## wurtzite BN, copper interstitial
r2SCAN with HSE06 band edges results
(+1/0) thermodynamic transition level above the valence band edge: 4.82 eV
(+1/0) thermodynamic transition level below the conduction band edge: 1.72 eV
(-2/-3) thermodynamic transition level above the valence band edge: 5.98 eV
(-2/-3) thermodynamic transition level below the conduction band edge: 0.55 eV

## wurtzite GaN [P6$_3$mc], pair made of a nitrogen-site vacancy and a gallium-site vacancy
DFT-HSE06 results
remark: a lower state of v_Ga–v_N(+2) may be missing
(+3/+2) thermodynamic transition level above the valence band edge: 0.10 eV
(+3/+2) thermodynamic transition level below the conduction band edge: 3.09 eV
(+2/+1) thermodynamic transition level above the valence band edge: 0.78 eV
(+2/+1) thermodynamic transition level below the conduction band edge: 2.41 eV

## Ag3BiO3 [I41], interstitial Bi
r2SCAN with HSE06 band edges results
remark: further charges may be stable
(+3/+1) thermodynamic transition level above the valence band edge: 1.17 eV
(+3/+1) thermodynamic transition level below the conduction band edge: 1.45 eV
(+1/0) thermodynamic transition level above the valence band edge: 1.63 eV
(+1/0) thermodynamic transition level below the conduction band edge: 0.98 eV
(0/-1) thermodynamic transition level above the valence band edge: 1.68 eV
(0/-1) thermodynamic transition level below the conduction band edge: 0.94 eV

## yttrium aluminium monoclinic (Y$_4$Al$_2$O$_9$), substitutional cobalt on the yttrium site, site 4e at 0.28 0.09 0.81
r2SCAN with HSE06 band edges results
(-1/-2) thermodynamic transition level above the valence band edge: 5.33 eV
(-1/-2) thermodynamic transition level below the conduction band edge: 0.80 eV
(-2/-3) thermodynamic transition level above the valence band edge: 5.94 eV
(-2/-3) thermodynamic transition level below the conduction band edge: 0.19 eV

## Ga$_2$AlSb$_3$ [I$\bar{4}$m2], substitutional carbon on the antimony site, site 4f at 0 0.5 0.58
r2SCAN+rVV10 with HSE06 band edges results
(0/-1) thermodynamic transition level above the valence band edge: 0.02 eV
(0/-1) thermodynamic transition level below the conduction band edge: 1.16 eV

## SrCaSi [Pnma], La on Ca's site
DD-RSH-CAM results
remark: further charges may be stable
(+1/0) thermodynamic transition level above the valence band edge: 0.81 eV
(+1/0) thermodynamic transition level below the conduction band edge: 0.00 eV

## ν-SmBO$_3$, substitutional europium on the samarium site, site 2i at 0.44 0.22 0.81
DFT-HSE06 results
remark: 4f levels left out
(0/-1) thermodynamic transition level above the valence band edge: 4.11 eV
(0/-1) thermodynamic transition level below the conduction band edge: 2.86 eV
(-1/-2) thermodynamic transition level above the valence band edge: 6.68 eV
(-1/-2) thermodynamic transition level below the conduction band edge: 0.29 eV

## BaAlNbO$_5$ [C2/c], substitutional lanthanum on the barium site
DFT-HSE06 results
remark: further charges may be stable
(+1/0) thermodynamic transition level above the valence band edge: 4.01 eV
(+1/0) thermodynamic transition level below the conduction band edge: 0.47 eV

## arsenopyrite-type RuSbTe, substitutional arsenic on the tellurium site
r2SCAN with HSE06 band edges results
(0/-1) thermodynamic transition level above the valence band edge: 0.01 eV
(0/-1) thermodynamic transition level below the conduction band edge: 1.06 eV

## β-Si$_3$N$_4$ [P6$_3$/m], pair made of substitutional magnesium on the silicon site and substitutional magnesium on the silicon site
DFT-HSE06 results
remark: the host may rearrange around Mg_Si–Mg_Si(+1); a lower state of Mg_Si–Mg_Si(+1) may be missing; the host may rearrange around Mg_Si–Mg_Si(0)
(+1/0) thermodynamic transition level above the valence band edge: 0.06 eV
(+1/0) thermodynamic transition level below the conduction band edge: 5.71 eV

## 4H-SiC, substitutional copper on the carbon site, site 2a at 0 0 0.19
r2SCAN with HSE06 band edges results
remark: further charges may be stable
(0/-1) thermodynamic transition level above the valence band edge: 2.69 eV
(0/-1) thermodynamic transition level below the conduction band edge: 0.45 eV
(-1/-2) thermodynamic transition level above the valence band edge: 3.09 eV
(-1/-2) thermodynamic transition level below the conduction band edge: 0.05 eV

## Te$_3$SeO$_8$ [P$\bar{1}$], substitutional sulfur on the oxygen site, site 2i at 0.32 0.36 0.07
DFT-HSE06 results
remark: further charges may be stable
(+4/+3) thermodynamic transition level above the valence band edge: 1.16 eV
(+4/+3) thermodynamic transition level below the conduction band edge: 2.81 eV
(+3/0) thermodynamic transition level above the valence band edge: 1.25 eV
(+3/0) thermodynamic transition level below the conduction band edge: 2.71 eV
(0/-2) thermodynamic transition level above the valence band edge: 2.64 eV
(0/-2) thermodynamic transition level below the conduction band edge: 1.32 eV